First-principles data

Zn2TeO5 (space group C2/c) | r²SCAN | lowest energy change on exchanging the positions of two dissimilar atoms 3.34 eV